Computed values

orthorhombic CoPtAgCu (#25), cell parameters taken from CoNiAgCu
functional: r2SCAN meta-GGA
magnetic moment per atom: 0.52 Bohr magnetons per atom

orthorhombic Nb3Rh (#63)
functional: DFT (PBEsol)
bulk modulus B: 214 GPa

trigonal TiV3In2B2 (#156)
functional: SevenNet-0 (machine-learned potential)
cell volume per atom: 14.6 A^3/atom

tetragonal Ba2Au5Sb2P (#115)
functional: DFT (PBEsol)
remark: doubtful
electronic DOS in a window of about ±0.2 eV centered on the Fermi energy: 0.271 states/eV per atom

tetragonal BaMgAg2Al (#119)
functional: r2SCAN meta-GGA
cell parameter a: 4.528 Å
lattice constant c: 12.19 Å
density: 5.373 g cm⁻³
mean NN distance: 2.901 Å
shortest Ag–neighbor distance in the first coordination shell: 2.742 Å
maximum distance from Ag to its first-shell neighbors: 3.003 Å

tetragonal Co6SiSb (#123)
functional: PBEsol+SOC
magnetic moment per atom: 0.19 Bohr magnetons per atom

Ru7Al (Fm-3m)
functional: SevenNet-0 (machine-learned potential)
bulk modulus B: 268 GPa

trigonal Ti3MoAl2 (#164), uniaxial strain ∥ [0001]: -0.75%
functional: PET-OMAD-S (machine-learned potential)
strain-induced change in total energy: 0.610 meV per atom
axial stress under uniaxial loading (tensile positive): -1.628 GPa

hexagonal boron triiodide (BI3) (#176), 4 GPa
functional: N12-SX
calculated smallest direct gap: 3.109 eV

monoclinic ordered Zr0.5Ti0.5O2 (#13), under biaxial strain of -1% in the (010) plane
functional: DFT (PBEsol)
harmonic mean of the directional hole effective masses: 1.552 m_e
strain-induced change in total energy: 2.770 meV per atom
mean in-plane stress σ_∥ (positive = tensile): -4.270 GPa

trigonal V2AgTe4 (#156)
functional: rev-vdW-DF2
electronic DOS in a window of about ±0.2 eV centered on the Fermi energy: 0.683 states/eV per atom
spin polarization P close to the Fermi level: -32.51 %
highest spin magnetic moment among all atomic sites: 0.493 μ_B

triclinic C18H10Cl2O2Te2 (#2)
functional: r²SCAN+rVV10
remark: doubtful
harmonic mean of the directional hole effective masses: 3.324 m_e

tetragonal PbSnO2Br2 (#99)
functional: rev-vdW-DF2
cell volume per atom: 20.7 A^3/atom

Al6MoO12 (R-3)
functional: r2SCAN meta-GGA
cell parameter a: 8.590 Å
lattice constant c: 8.039 Å
density: 4.362 g cm⁻³
mean NN distance: 1.863 Å

rhombohedral Sc2FeVO6 (#146)
functional: MACE-MPA-0 (machine-learned potential)
bulk modulus B: 165 GPa

tetragonal Ir2ZnAl (#131)
functional: DFT-LDA
remark: doubtful
electronic DOS in a window of about ±0.4 eV centered on the Fermi energy: 0.301 states/eV per atom